Computed values

With DFT (r2SCAN), we obtain for Er₃Rh₂In₃ (P-62m) a density of 9.91 g/cm³, an energy above competing phases of 30 meV/atom and a states at Fermi level of 0.48 per eV per atom.
With the study of doping limits (r2SCAN, against HSE06's band edges), we obtain for hexagonal Al₄SiC₄ a n-type doping limit below the conduction-band bottom of 0.80 eV and a p-type doping limit above the valence-band top of 1.20 eV.
Calculations on CuBi (Pmma) with r2SCAN+rVV10 yield a mean energy of a set of vacancies of 0.68 eV.
Calculations on TbVO4 (I41/amd) with r2SCAN (on a learned potential's structures, which DFT didn't relax again where its forces were small, with any size correction from that potential's own relaxations) yield a migration barrier for interstitial Cu along the easiest path of 0.063 eV.
With DFT (r2SCAN), we obtain for SrCu4Si (Cmmm) (remark: +2.11 eV and +2.06 eV on other faces) an adsorption energy of H less that of S by r2SCAN of 1.82 eV.
Calculations on double perovskite lanthanum magnesium titanate (gap: HSE06, wavelength: 589, thickness: 500) with r2SCAN+U with independent particles and HSE06's gap, at long wavelengths yield a long-wave refractive index by independent particles of 2.11 and a long-wave birefringence by independent particles of 0.027.
With r2SCAN+rVV10, we obtain for Er₂CuAl (P4/mmm) an energy of formation of -0.37 eV/atom.
With HSE06+D3, we obtain for Ba₂W₂N₅ (P2₁/c) a density of 6.75 g/cm³ and an energy above competing phases of 86 meV/atom.
Calculations on Ba₃SnO (Imma) with hybrid DFT (HSE06) yield a calculated band gap of 0.00 eV.
Calculations on the Mgᵢ defect in wurtzite indium phosphide (P6₃mc) with the study of a defect (r2SCAN+rVV10, against HSE06's band edges) yield a defect's formation energy in mid-gap, under the growth that favours it of 1.50 eV and an interstitial's formation energy in mid-gap, from its element of 0.61 eV.
With DFT (r2SCAN), we obtain for Ca₂AgGa₇(110) surface (P-4m2) a work function of 3.92 eV.
Calculations on SrTiSi2O7 (Cmcm) with r2SCAN+rVV10 yield an elongation of the equilibrium shape of 1.128, a share of the equilibrium shape on its main form of face of 49 % and a mean surface energy of the equilibrium shape of 1.00 J/m².
With DFT (r2SCAN), we obtain for the (10-10) surface of Zr6CoBi2 (P-62m) (no spin) a work function of 3.89 eV.
Calculations on KHC₅O₄S₂(001) surface (P2₁/c) with DFT (r2SCAN) yield an ionization energy of 4.68 eV.
Calculations on Ti₃C₂P (P6₃/mmc) with DFT (r2SCAN) (remark: metallic, and in good metals electrons carry most of the heat) yield an electronic thermal conductivity by Wiedemann Franz at 300 K of 31.00 W/(m K), a Debye mean of the sound speeds of 6.14 km/s, a highest sound speed in any direction of 9.81 km/s, a lowest sound speed in any direction of 5.09 km/s, an acoustic impedance of a polycrystal of 43.7 MRayl and a least lattice thermal conductivity at 300 K by Cahill's model of 1.52 W/(m K).
Calculations on magnesium orthosilicate (Pbam) with HSE06 with spin-orbit coupling where it matters, at 300 K yield a density-of-states mass of the electrons in HSE06 of 0.40 mₑ.